DFT results

bare (0001) face of ruthenium, reaction HfCp(NMe2)3 → Hf(C5H5)(NMe2)2* + NMe2* (HfCp(NMe2)3 = (cyclopentadienyl)tris(dimethylamido)hafnium), 1.01 nm² periodic slab model; RPBE//r2SCAN+rVV10 (remark: not checked against measurements); reaction energy from the separated reactants to the adsorbed products 1.63 eV
SiO₂(101) surface (α-cristobalite) bearing 4.9 OH/nm² as single silanols, reaction O-H* + HfCp(NMe2)3 → O-Hf(C5H5)(NMe2)2* + HNMe2 (first ligand exchange), 1.63 nm² simulation cell; r2SCAN+rVV10; r(Hf-O), bond formed, in the product geometry 1.96 Å